DFT results

hybrid DFT (HSE06) run on bixbyite In2O3 (Ia-3), C on O's site next to interstitial H, net spin 0 μB at charge +3 and 1 μB at charge +2, in a metastable form at charge +3 (remark: it has rearranged away from the named sites; one charge is never the lowest (negative U); the host also self-traps holes; from an extrapolated curve; such barriers missed their lab check, and real ones can be far lower) finished: Marcus barrier height for hole trapping at the defect with charge +2 = 0.00 eV